{"formula": "GaN", "case": "Be–F complex (Be(Ga)–F(N)), charge +1, Cs symmetry, local vibrational mode: the highest of 5", "xc": "r2SCAN", "proportion of the vibrational mode's kinetic energy localised on the beryllium of the defect": 0.53, "fraction of the mode's kinetic energy on an N atom 1.70 Å from the defect's Be (larger fraction of 2 such atoms)": 0.14, "fractional contribution to the mode's kinetic energy from the smaller contributor of 2 nitrogen atoms 1.70 Å from the defect's beryllium": 0.13, "fraction of the mode's kinetic energy on one N atom 1.71 Å from the defect Be atom": 0.03, "polar angle θ of the displacement relative to c (defect Be) [°]": 88}